amorphous InGaZnO4 of low density (5.53 g/cm³), O atom (bonded to 2 Ga and 1 Zn; 3.29 Å from the defect) at an O vacancy holding one H (charge -1; as H on metal; the missing O was bonded to 1 In, 1 Ga and 1 Zn; nearest metals Ga at 1.8 Å, Zn at 1.9 Å, In at 2.6 Å, Ga at 2.8 Å and Ga at 3.4 Å)
functional: r2SCAN meta-GGA
remark: such values missed their lab check; a learned potential made the glass; metals trap two of the electrons, and in HSE06 such forms are almost never as stable as charge +1
quadrupole coupling C_Q of ¹⁷O: -4.75 MHz
field-gradient asymmetry η: 0.85